{"formula": "CsScF4", "sg": "P-62m", "xc": "r2SCAN", "bulk modulus [GPa]": 30}
{"formula": "tetragonal NaCa2YO4", "sg": "I-42m", "xc": "r2SCAN", "bulk modulus [GPa]": 106}
{"formula": "Ca7Ti8TcO24", "sg": "Pm", "xc": "r2SCAN", "bulk modulus [GPa]": 170}
{"formula": "monoclinic OsSbS", "sg": "P2_1/c", "xc": "r2SCAN+rVV10", "bulk modulus [GPa]": 165}
{"formula": "monoclinic CaP2O6N2H6", "sg": "P2_1/c", "xc": "r2SCAN+rVV10", "bulk modulus [GPa]": 44}
{"formula": "RhPtAs", "sg": "P-62m", "xc": "r2SCAN", "bulk modulus [GPa]": 194}
{"formula": "Cs2HgTe", "sg": "Fm-3m", "xc": "r2SCAN+rVV10", "bulk modulus [GPa]": 15}
{"formula": "monoclinic Gd2GeO5", "sg": "P2_1/c", "xc": "r2SCAN", "bulk modulus [GPa]": 114}
{"formula": "tetragonal La16Ti15ReGe16", "sg": "I-42m", "xc": "r2SCAN", "bulk modulus [GPa]": 65}
{"formula": "Ag2NiSiSe4", "sg": "P1", "xc": "r2SCAN+rVV10", "bulk modulus [GPa]": 56}
{"formula": "trigonal Th2N2H", "sg": "P-3m1", "xc": "r2SCAN", "bulk modulus [GPa]": 84}
{"formula": "orthorhombic CoMnO4", "sg": "Pmm2", "xc": "r2SCAN+U+rVV10", "bulk modulus [GPa]": 95}